At the PBEsol level, the [11-2]-oriented open step on the titanium-terminated (111) face of cubic TiN [Fm-3m] (unreconstructed, step height one layer, (153) vicinal with 4.5 Å terraces, most stable edge termination (PBEsol, chemical potentials midway between pure-element limits), minimum-coordination atom Ti with 3 neighbours, 1 extra N atom per period beyond the crystal and its terraces) (remark: such dipoles came out smaller than the few measured ones) shows a step dipole per period along the edge (positive values lower the work function) of 1.001 D.